1. rhombohedral indium gallium zinc oxide in R3m, No. 160, Ta-on-In substitution (Ta_In), ordered cell, q = +2, no phonon-electron scattering, isotropic average: PBEsol (partly with r2SCAN force constants) + T-matrix and Boltzmann transport (remark: the same calculation in r2SCAN missed its lab check on dopants that give free carriers; the defect's scattering is probably a little low; the real, disordered material conducts heat much less well) phononic thermal conductivity at 300 K with 1 × 10¹⁷ defects per cubic centimeter 23.2 W m⁻¹ K⁻¹, lattice thermal conductivity κL (300 K, 1e18 defects/cm³) 23.1 W m⁻¹ K⁻¹, phonon contribution to the thermal conductivity at 300 K with 1 × 10¹⁹ defects per cm³ 22.5 W m⁻¹ K⁻¹, lattice thermal conductivity at 300 K for a defect concentration of 1 × 10²⁰ cm⁻³ 18.9 W m⁻¹ K⁻¹, 300 K lattice thermal conductivity at a defect density of 1E21 cm-3 11.3 W m⁻¹ K⁻¹
2. Sb-doped SiGe (F-43m, 2.2×10²⁰ cm⁻³, 0.926% of Ge sites substituted), ordered alloy supercell, periodic charge-neutral doping, pristine r2SCAN lattice constants, SOC not included: TASK on r2SCAN geometries (remark: not checked against measurements) penetration of the Fermi level into the rigid conduction band of the undoped host filled with as many electrons 0.104 eV, density of states at the Fermi energy for a rigid-band model of the pristine host with equal electron density 3.1e+21 per eV per cm³
3. free pair of neutral magnesium and platinum atoms, pair energy minus the sum of the isolated-atom energies, lowest state found: scalar-relativistic Hartree-Fock (remark: not checked against measurements; lacks spin-orbit coupling, which matters here) interatomic potential energy U(r) at r = 0.9 Å 175.4 eV, interatomic potential energy U(r) at r = 1 Å 111.7 eV, interatomic potential energy U(r) at r = 1.1 Å 71.68 eV, interatomic potential energy U(r) at r = 1.2 Å 45.97 eV, interatomic potential energy U(r) at r = 1.3 Å 29.89 eV, interatomic potential energy U(r) at r = 1.4 Å 19.54 eV
4. Si(100)-(2×1), with one NH2 and one H on each dimer, and every NH2 on the same side of the row, band of the symmetric N-H stretch of NH2 bonded to Si (2 modes per cell) at the reacting site after the step N-H* + HfCl4 → N-HfCl3* + HCl, 1.2 nm² cell: PBEsol (remark: the product may have lower forms) intensity-weighted mean harmonic frequency 3411 cm⁻¹
5. clean Si(001)-(2×1), reaction Ga (second layer) + Si (top layer) → Ga (top layer) + Si (second layer) (direct exchange between the top two layers; the two bonded atoms swap places directly, with no adatom or vacancy to help), surface cell area 2.36 nm²: RPBE//r2SCAN+rVV10 (remark: not checked against measurements; a bare dimer is flat rather than buckled in some state; its electronic state is in doubt) activation energy Ea 0.93 eV, reverse barrier height Eb,rev 1.50 eV, Ea,overall (largest energy increase from any state to a later one) 0.93 eV
6. aqueous conversion of [VO(C6H5O2)(OH)(H2O)2]⁺ (distorted octahedral, singlet, ligand bound by 1 phenolic O and 1 phenolic OH, protonated at coordinated phenolic O) to [VO2(C6H6O2)(H2O)3]⁺ (octahedral, singlet, ligand bound by 1 phenolic OH, protonated at coordinated phenolic O and phenolic O), balanced by liquid water; ligand, in any protonation state: catecholate: ωB97M-V/SMD//B3LYP-D4 with no outer waters (remark: not checked against measurements) change in standard Gibbs free energy at 25 °C 31.2 kJ/mol
7. wurtzite Al0.67Sc0.33N doped with 2.08% B on the cation sites, stress-free, Al31Sc16BN48 SQS supercell, one configuration, monodomain: r2SCAN+rVV10 (remark: not checked against measurements) C11 308 GPa, C12 150 GPa, C13 134 GPa, C33 208 GPa, C44 104 GPa
8. P42/nmc tetragonal Hf0.5Zr0.5O2, Er on 6.25% of cation sites, compensating O vacancies on 1.56% of O sites, coherent with the (111) plane of the polar phase at +2% biaxial strain, in its own most stable orientation, one SQS supercell (Hf15Zr15Er2O63): r2SCAN (remark: the same calculation in r2SCAN+rVV10 missed its lab check; the tetragonal cell is distorted, and is tetragonal only on average; functionals disagree widely) average clamped static dielectric constant 35.1, static permittivity normal to the film at fixed strain, with its fourfold axis at about 55° to the film's normal 29.6, lowest principal clamped static permittivity ε^S 20.0, middle principal static relative permittivity at fixed strain 36.4, greatest principal value of the static relative permittivity tensor at zero strain change 48.7
9. Pt(111)/amorphous SiO2/Pt(111) stack, model's 6 Pt atoms bonded to eight Pt and one O in the electrode in a stack: PBEsol on r2SCAN geometries (remark: atoms' shifts narrowly missed their lab check; one small model of the interface; the stack has a lower, rebuilt form) average initial-state Pt 4f core-electron binding energy shift (ΔCEBE) from the mean line in the electrode interior -0.17 eV, minimum initial-state Pt 4f binding energy minus the mean value inside the electrode -0.28 eV, maximum initial-state ΔEB(Pt 4f) relative to the mean EB inside the electrode -0.09 eV
10. uncovered (111) face of iridium, Si atom (bonded to H and 3 Cl, and to Ir of the surface) of intact adsorbed SiHCl3, areal coverage of 0.98 per square nanometer: RPBE ΔSCF on r2SCAN+rVV10 geometries (remark: not checked against measurements; partly dissociated, with a bond stretched by over 18%; at best metastable, as a reacted form is lower) ΔEB(Si 2p3/2) with Φ of the adsorbate-free surface added, referenced to the Si site bonded to H and 3 Cl in gaseous SiHCl3 -3.05 eV
11. gaseous Hf(NH2)(NMe2)3, name: amidotris(dimethylamido)hafnium: PBE0-D3(BJ)//ωB97X-D3(BJ) (remark: not checked against measurements; the ion is at best metastable) adiabatic electron affinity EA_ad -0.68 eV, anion vertical detachment energy 0.42 eV
12. aqueous-phase Si–N bond scission via acidic hydrolysis with H3O⁺ at the Si(NH2)2-NH site of a Si(NH2)2NH(SiH2NH)2 ring cluster representing silicon nitride, explicit solvation by 3 further H2O, 1 mol dm⁻³ etchant, by an associative mechanism: r2SCAN-D4/SMD//B3LYP-D4 (remark: this method missed its lab check; probably overstates the barrier, as another protonated group would leave first; another path, with a much lower barrier, may be taken instead; ωB97M-V's Si-N barriers are far below those from measured etch rates) Δ‡G at 25 °C (greatest increase from the reactants or any preceding local minimum) 54.7 kJ/mol, log10 of the reaction rate per bond in 1/s from the Eyring equation at 25 °C with 1 M etchant 3.2